First-principles data

wurtzite GaN with 8.33% La on the cation sublattice, (0001)-oriented film at +3% biaxial strain, single Ga$_{44}$La$_{4}$N$_{48}$ special quasirandom structure
functional: HSE06 on r2SCAN+rVV10 geometries
remark: this method missed its lab check
computed band gap (counting any defect levels): 2.6 eV

MoO$_{2}$Br adspecies on the Si termination of tetragonal MoSi$_{2}$(112)
functional: detailed balance with unit sticking on optB88-vdW//rev-vdW-DF2
remark: the same calculation in rev-vdW-DF2 missed its lab check on binding energies; the surface itself rearranges
log₁₀ of the desorption rate coefficient in s⁻¹ at 200 °C: -31.9
log₁₀ of the desorption rate coefficient in s⁻¹ at 300 °C: -23.0
log₁₀ of the desorption rate coefficient in s⁻¹ at 400 °C: -16.9

YSn2 [Cmcm], r2SCAN structure, axes c < a < b
functional: GGA-PBEsol
areal ballistic conductance for transport normal to the (111) plane: 0.493 ×10¹⁵ S/m²

AlAs, Ta atom occupying an Al lattice site (Ta$_\text{Al}$)
functional: r2SCAN meta-GGA
Q$_{Bader}$(Ta), q = +2: 1.61 e
Q$_{Bader}$(Ta), q = +1: 1.47 e
Q$_{Bader}$(Ta), q = 0: 1.29 e

a-Al$_{2}$O$_{3}$/a-InGaZn$_{4}$O$_{7}$ stack, O atom (bonded to 2 Al at 1.80 to 1.88 Å and 1 Zn at 1.90 Å; 2.8 Å from the defect's centre; 0.1 Å into the amorphous InGaZn4O7 from the interface) at C on O's site with added H (charge +4; spin moment 1 μB; 1.6 Å into the amorphous InGaZn4O7 from the interface) in a stack
functional: HSE06 hybrid DFT
remark: one small model of the interface; includes a wider rearrangement of the stack; a lower structure may be missing
ground-state IAO charge of O: -1.01 e

the intermediate in the aqueous cleavage of the Ga-As bond of Ga(OH)2(H2O)-AsH2 (a cluster model of GaAs) by acid hydrolysis with H3O⁺, no further explicit waters, etchant at 1 mol/L, hydrolysis; at this point: with the bond whole and no new group other than water on the metal
functional: B3LYP-D4/C-PCM
interatomic distance r(Ga-As) for the bond to the departing group: 2.458 angstrom

t-Hf$_{0.5}$Zr$_{0.5}$O$_{2}$:Cd (P42/nmc) with 9.38% Cd on the cation sublattice and 4.69% charge-compensating V_O on the O sublattice, zero pressure, one Zr$_{15}$Hf$_{14}$Cd$_{3}$O$_{61}$ SQS
functional: DFT-LDA
remark: not checked against measurements; the tetragonal cell is distorted, and is tetragonal only on average; the cell is held, and may deform if free
one third of the trace of the optical dielectric tensor: 5.28

clean Si(001)-(2×1) surface, ε$_{xx}$ = ε$_{yy}$ = −1.5%, reaction Sb (adatom) + Si (top layer) → Sb (top layer) + Si (adatom) (incorporation of an adatom), 2.29 nm² supercell
functional: rev-vdW-DF2//r2SCAN+rVV10
remark: not checked against measurements
incorporation energy ΔE (exothermic negative): -0.28 eV

NH$_{2}$/NH-terminated amorphous Si$_{3}$N$_{4}$ (4.3 NH$_{2}$/nm², 4.3 NH/nm²), reaction N-[C2H6ClSi]* + Ru(EtCp)2 → N-Ru(EtCp)* + [C2H6ClSi]EtCp (Ru(EtCp)2 = bis(ethylcyclopentadienyl)ruthenium) at a full inhibitor layer of dichlorodimethylsilane (bound by SiMe2Cl2 + H* → SiC2H6Cl* + HCl; 2.6 per nm²), less one molecule per cell,, 1.16 nm² supercell, gas pressure 10 Pa
functional: transition-state theory on r2SCAN+rVV10
remark: not checked against measurements; from a constrained structure, not a true saddle; its edge-sharing tetrahedra may be unusually reactive; one patch of a glass that a learned potential made; the slab has a lower form; with estimated vibrations
log10 of the pre-exponential factor for the reaction from the adsorbed state in s⁻¹ at 250 °C: 12.9
log k (base 10, k in s⁻¹) for the surface reaction from the adsorbed state at 250 °C: -44.4

Si vacancy on Si-terminated fluorite CoSi2(111), ideal surface with the energetically preferred termination
functional: r2SCAN + transition-state theory with r2SCAN vibrations
remark: this method missed its lab check on pure metals' adatoms; the vibrations may not be converged with the k-points; the vibrations' electronic state is unsure; this ideal face wouldn't be stable in equilibrium
log10[D$_{defect}$ (cm²/s)] at T = 300 °C: -11.3
decimal logarithm of the thickness-weighted surface mass diffusivity δD in cm³/s at 100 °C in the stoichiometric crystal: -42.8
decimal logarithm of the thickness-weighted surface mass diffusivity δD in cm³/s at 300 °C in the stoichiometric crystal: -31.5
decimal logarithm of the thickness-weighted surface mass diffusivity δD in cm³/s at 400 °C in the stoichiometric crystal: -28.3

SiC [F-43m], Sn substituting for Si at the (110) antiphase boundary, translated along the interface relative to the ideal geometry, total charge 0
functional: r2SCAN meta-GGA
nearest-neighbour distance of Sn at the site closest to the fault plane: 2.082 angstrom
d$_{NN}$(Sn) far from the fault: 2.088 angstrom
relaxation volume Ω$_{rel}$ in the bulk-like region distant from the fault: 9.6 Å3

the aqueous cleavage of the Si-O bond of SiF3-OB(OH)3⁻ (a cluster model of borosilicate glass) by water (helped by H3PO4), 3 further explicit waters, etchant at 1 mol/L, associative path
functional: LC-ωPBE-D3(BJ)/SMD//B3LYP-D4
remark: this method missed its lab check; the change with temperature is unreliable
decadic logarithm of the Eyring–Polanyi rate per bond in s⁻¹ at 80 °C with etchant at 1 mol dm⁻³: 7.3
decadic logarithm of the Eyring–Polanyi rate per bond in s⁻¹ at 160 °C with etchant at 1 mol dm⁻³: 6.2

regular Si-N bond near the interface of Si3N4 on the polar faces of GaN, 1.1 Å into the amorphous Si3N4 from interface 2, the N face, (000-1), of GaN against Si3N4, total charge 0, reaction: Si-N + HF → Si-F + H-N
functional: r2SCAN+rVV10 + transition-state theory with a kT/h prefactor
remark: one path at one site in one model; the bonds that change differ from those named; may include a change elsewhere in the stack; not checked against measurements
log10 of the forward rate constant (s⁻¹) from the ZPE-corrected barrier at 125 °C: -24.5
log10 of the forward rate constant (s⁻¹) from the ZPE-corrected barrier at 400 °C: -9.0
decadic logarithm of the ZPVE-corrected rate constant of the reverse reaction in s⁻¹ at 125 °C: -27.4
decadic logarithm of the ZPVE-corrected rate constant of the reverse reaction in s⁻¹ at 400 °C: -10.7

Σ = 19 (532)[-111] symmetrical tilt GB in fcc Ir
functional: RPBE
remark: not checked against measurements
separation work: 3.72 J/m²

hydroxylated monoclinic HfO2(-111), with 2.3 terminal OH and 2.3 bridging OH per nm², F atom (in F5W; bonded to W, and to Hf of the surface; F-W 2.11 Å, F-surface Hf 2.09 Å) of the adsorbed product of the step O-H* + WF6 → O-WF5* + HF, coverage 0.76 per nm²
functional: PBEsol ΔSCF on r2SCAN+rVV10 geometries
remark: its lab check passed, but had no case like this; the product may have lower forms
F 1s XPS binding energy referred to the vacuum level of the surface before adsorption and calibrated to a single measured peak: 690.26 eV

HF adsorbed on Si(100)-(2×1) with one OH and one H per dimer, all OH on the same side of the row, associative (non-dissociative) adsorption at 0.85 nm⁻²
functional: RPA@PBEsol//r2SCAN+rVV10
remark: not checked against measurements
E$_{ad}$ (negative values indicate attraction to the surface): -0.57 eV

elementary step Ti(NH$_{3}$)Cl* → Ti(NH$_{3}$)* + Cl* at the N/Ti-terminated (100) surface of TiN
functional: RPBE//rev-vdW-DF2
remark: the top lies below the separated reactants or products
forward activation barrier from the adsorbed reactant: 0.85 eV

SiO$_{2}$ [P3$_{1}$21], alpha-quartz form, [2-1-13] tensile test, cell otherwise relaxed
functional: RPBE
remark: the indices depend on the axes' setting, which may be turned 180° about c from the usual one
tensile stress (true) at 17.5% extension: 28.9 GPa
tensile stress (true) at 20% extension: 33.1 GPa
tensile stress (true) at 22.5% extension: 37.0 GPa
tensile stress (true) at 25% extension: 40.4 GPa
tensile stress (true) at 27.5% extension: 42.7 GPa

bare Mo(110) versus hydroxylated monoclinic ZrO2(-111), with 4.5 bridging OH per nm², initial uptake of MoO2Cl2 after the inhibitor butanal (100 Pa; a layer with a one-molecule gap in each cell wherever it stays), precursor at 10 Pa
functional: transition-state theory on rev-vdW-DF2//r2SCAN+rVV10 (no better than guessing on published processes)
remark: this method missed its lab check on sticking probabilities; first steps on ideal surfaces, not a film's selectivity; this approach missed its lab check on selectivity; uptake on Mo(110) is rough; uptake on ZrO2 is rough
log10 of the uptake selectivity for Mo(110) over ZrO$_{2}$ (ratio of rates) at 250 °C: 0.0
log10 of the uptake selectivity for Mo(110) over ZrO$_{2}$ (ratio of rates) at 400 °C: 0.0

low-density amorphous InGaZnO$_{4}$ (5.53 g/cm³), O atom (neighbours Zn at 1.98 Å (which has 4 O), Zn at 2.02 Å (4 O), In at 2.17 Å (5 O), In at 2.18 Å (6 O); 2.42 Å from the defect) at interstitial H (charge 0; as H on metal; nearest metals Zn at 1.8 Å, Zn at 1.8 Å, Zn at 3.4 Å, Zn at 3.4 Å and Ga at 3.5 Å)
functional: HSE06 on r2SCAN geometries
remark: a learned potential made the glass; this form is never the stable one in HSE06
s-projected atomic spin population (PAW sphere): 0.005 electrons
atomic p spin population (PAW sphere): 0.071 electrons

gas-phase reaction Si(CH3)2(N(CH3)2)2 + Si(NH2)4 → Si(CH3)2(NH2)(N(CH3)2) + Si(NH2)3(N(CH3)2), second reactant: a molecular model of an amino group; surface modeled: silicon nitride
functional: PBE0-D3(BJ)//ωB97X-D3(BJ)
remark: not checked against measurements; one step's saddle wasn't found in DFT
enthalpy of the singlet transition state for step 1 of 2 relative to the separated reactants at 298 K: 114.6 kJ mol⁻¹

reaction Al(CH3)2(Cp)* → Al(CH3)(Cp)* + CH3* on Al/Ni-terminated NiAl(110)
functional: r2SCAN+rVV10//rev-vdW-DF2
remark: the same calculation in rev-vdW-DF2 missed its lab check
forward activation barrier from the adsorbed reactant: 0.63 eV
apparent activation energy relative to the gas-phase reactant: -1.01 eV

a shorted capacitor of wurtzite Al0.67Sc0.33N (0001) on Ti-ended TiN(111) and under Al(111), 8 cation planes thick, ordered alloy with zigzag chains of the rarer cation, rock-salt TiN and fcc Al strained to fit the film, abrupt single-domain model
functional: RPBE on r2SCAN+rVV10 geometries
remark: not checked against measurements; the bottom electrode is strained by up to 5.6%; an electrode reconstructed
interface-averaged electron Schottky barrier in the up-polarized state minus that in the down-polarized state: -0.58 eV
E$_{up}$ − E$_{down}$ per unit area: -0.45 J/m²

wurtzite-type GaN containing Si at 18.8% of cation sites and charge-balancing cation vacancies at 6.25% of cation sites, zero stress, one Ga$_{36}$Si$_{9}$N$_{48}$ special quasirandom structure (SQS), single-domain
functional: r2SCAN+rVV10
remark: not checked against measurements
e33: 0.83 C/m2
e31: -0.43 C/m2
e15: -0.30 C/m2
piezoelectric stress constant e$_{31}$,f of a clamped thin film: -0.63 C/m2

In-Ga-Zn oxide (amorphous, 4:1:1 metal atomic ratio), O atom (bonded to 1 In and 2 Zn at 1.92 to 2.04 Å), pristine structure from quench run 3
functional: HSE06 on r2SCAN geometries
remark: such values missed their lab check; a learned potential made the glass; the sign means little, as η is near 1
C_Q(¹⁷O): -4.24 MHz

gas-phase dissociative electron attachment e⁻ + Ta(OMe)4 → Ta(OMe)3⁻ + OCH3
functional: B2GP-PLYP-D3(BJ)//ωB97X-D3(BJ)
remark: not checked against measurements; spin-contaminated
thermochemical threshold at 0 K: 4.39 eV

gas-phase reaction Al(MeCp) → Al + MeCp
functional: a collision-limit estimate on CCSD(T)//PBE0-D3(BJ) with Lindemann falloff
remark: not checked against measurements
log k upper limit (base 10, k in s⁻¹) at 300 °C and 100 Pa N$_{2}$: -17.0

gaseous GeHF2Cl, name: chlorodifluorogermane
functional: binary-encounter-Bethe (BEB) theory on Hartree-Fock orbitals with an ωB97M-V threshold
remark: not checked against measurements
total electron-impact ionization cross section at 15 eV: 0.317 Å²
total electron-impact ionization cross section at 20 eV: 1.58 Å²
total electron-impact ionization cross section at 30 eV: 4.07 Å²
total electron-impact ionization cross section at 50 eV: 6.47 Å²
total electron-impact ionization cross section at 70 eV: 7.25 Å²
total electron-impact ionization cross section at 100 eV: 7.39 Å²

SiHI$_{2}$* → SiHI* + I* step on the Si-terminated IrSi(011) slab (axes b < a < c)
functional: optB88-vdW//rev-vdW-DF2
remark: not checked against measurements
energy of reaction with all species adsorbed separately: -0.48 eV

Cu [Fm-3m], pair of substitutional fluorine (replacing copper) and interstitial oxygen atoms, supercell of 108 sites, pair distance 2.73 Å, 2 shared host neighbours, O with 6 neighbouring Cu
functional: r2SCAN meta-GGA
minimum O-Cu distance: 1.93 angstrom

amorphous In-Ga-Zn oxide (In:Ga:Zn = 3:1:1), H atom (neighbours In at 1.96 Å (which has 5 O), In at 2.03 Å (5 O); nearest O at 2.72 and 2.75 Å) at interstitial H (charge -1; as H on metal; nearest metals In at 2.0 Å, In at 2.0 Å, In at 2.8 Å, In at 2.9 Å and In at 3.0 Å)
functional: LAK on r2SCAN geometries
remark: such values missed their lab check, which had only other elements; a learned potential made the glass; usually not the lowest form at this charge; includes a lasting rearrangement of the glass
C_Q(²H): 0.049 MHz
η$_{Q}$: 0.12

CaSi$_{2}$ [R-3m], interstitial Si (Si$_\text{i}$)
functional: GGA-PBEsol
remark: not checked against measurements
effective formation energy at 300 °C and exact stoichiometry: 1.74 eV